Q: What does PET-OMat-S (machine-learned potential) give for RuCoAs [P4/nmm]?
A: The elastic tensor component C44 is 66.07 GPa.

Q: What does SevenNet-0 (machine-learned potential) give for yttrium monoaluminate [R-3]?
A: The elastic tensor component C44 is 71.92 GPa.

Q: What does PET-OMAD-S (machine-learned potential) give for WMoSi2C4 [P3m1]?
A: The elastic tensor component C44 is 55.05 GPa.

Q: What does SevenNet-0 (machine-learned potential) give for BaSr2Nb3O9 [P4/mmm]?
A: The elastic tensor component C44 is 51.93 GPa, the Poisson's ratio (Voigt–Reuss–Hill average) is 0.320, the polycrystalline longitudinal sound velocity is 6.699 km s⁻¹, the transverse sound velocity v_t of the polycrystalline aggregate is 3.444 km s⁻¹ and the Debye characteristic temperature from elastic data is 477.7 K.

Task: estimate the SevenNet-l3i5 (machine-learned potential) result for ordered Hf0.2Ti0.8N [R-3m].
Answer: elastic tensor component C44 153.0 GPa, Poisson's ratio (Voigt–Reuss–Hill average) 0.290, polycrystalline longitudinal sound velocity 7.923 km s⁻¹, transverse sound velocity v_t of the polycrystalline aggregate 4.305 km s⁻¹ and Debye characteristic temperature from elastic data 663.0 K

Task: estimate the PET-OMAD-S (machine-learned potential) result for KLaAsCl [R3m].
Answer: elastic tensor component C44 14.29 GPa

Q: What does MACE-MPA-0 (machine-learned potential) give for Fe6CoMnNi2 [P4mm]?
A: The elastic tensor component C44 is 113.5 GPa, the Poisson's ratio (Voigt–Reuss–Hill average) is 0.329, the polycrystalline longitudinal sound velocity is 5.320 km s⁻¹, the transverse sound velocity v_t of the polycrystalline aggregate is 2.684 km s⁻¹ and the Debye characteristic temperature from elastic data is 397.1 K.

Q: What does GGA-PBEsol give for fluorite-type PtGa2?
A: The elastic tensor component C44 is 29.64 GPa, the Poisson's ratio (Voigt–Reuss–Hill average) is 0.416, the polycrystalline longitudinal sound velocity is 3.928 km s⁻¹, the transverse sound velocity v_t of the polycrystalline aggregate is 1.490 km s⁻¹ and the Debye characteristic temperature from elastic data is 194.3 K.